ordered Sc0.75Al0.25N (R-3m, rhombohedral) was studied in PBE0, where its calculated energy band gap equals 1.98 eV.
Mn2CrSe3 (C2/m, monoclinic) was studied in HSE06, where its maximum atom-resolved spin moment equals 4.277 μB.
Within GGA-PBEsol, WSiC2 (P3m1, trigonal) is found to have a unit cell dimension a of 3.083 Å, a unit-cell parameter c of 11.09 Å, a density of 8.581 g/cm³, a mean nearest-neighbour (NN) spacing of 1.922 Å, a shortest W nearest-neighbour distance of 1.976 Å and a longest W bond length in the first coordination shell of 2.095 Å.
WHfO4 (P2_1/c, monoclinic) (+0.5% strain applied along the [010] axis) was studied in GGA-PBE, where its electronic density of states near the Fermi level (within about 0.4 eV) equals 0.596 states/eV per atom, its total energy per atom referenced to zero strain equals 0.052 meV per atom and its σ (uniaxial, tension positive) equals 0.587 GPa.